DFT (LDA) run on Ti-Zr-Cu compound TiZr2Cu in No. 99 finished: volume = 17 Å³ per atom
HSE06+D3 run on C2N2Te in Cmce finished: volume = 23 Å³ per atom
rev-vdW-DF2 run on Ge2 Se1 Te1 in No. 11 finished: lowest optical phonon at the zone centre (negative if imaginary) = 20.28 cm⁻¹
r²SCAN+D3(BJ) run on C12H10I2CdN2O4 in No. 2 finished: hole mass (harmonic mean over directions) = 0.746 m_e
DFT-r2SCAN run on Ca1 Ga2 Se2 Te2 in No. 66, ε_biax = +1.2% in the (001) plane finished: hole mass (harmonic mean over directions) = 0.562 m_e, energy relative to the unstrained cell = 2.102 meV/atom, mean in-plane stress, positive in tension = 0.954 GPa
DFT-HSE06 run on In1 Na4 S8 Sc1 Y2 in No. 12, ε_biax = +2% in the (100) plane finished: computed band gap = 2.2 eV
vdW-DF2 run on Hf3 S1 Se5 in No. 157 finished: mean electron mass = 0.61 electron masses
SevenNet-0 (machine-learned potential) run on Ta-Ru-Cu-Pt compound TaRuCuPt in No. 47 (remark: doubtful: it relaxed to a cell whose proportions differ from the given one's by over 8%) finished: energy of formation = -0.3 eV per atom
r²SCAN+SOC run on ScBi4Se7 in P-3m1 finished: density of states within about 0.4 eV of the Fermi level = 0.399 states/eV per atom
r²SCAN+SOC run on lanthanum palladium aluminum silicide La2Pd4Al3Si in No. 115, at the lattice parameters of La2Pd4Ga3Si (remark: doubtful) finished: density of states within about 0.2 eV of the Fermi level = 0.565 states/eV per atom
TM run on S2 Se4 Ta1 W2 in No. 156, external pressure of 1 GPa finished: density of states within about 0.2 eV of the Fermi level = 0.303 states/eV per atom
PET-OMAD-S (machine-learned potential) run on Al7 As3 P3 Sb1 in No. 44 finished: bulk modulus = 71 GPa